First-principles data

formula & space group & functional & energy of mixing ΔE$_{mix}$ (reference states: CoAsS and CoSbS, both in space group Pca21) [meV/atom] \\
\hline
Co4SbAs3S4 & P1 & r²SCAN+rVV10 & 20.34 \\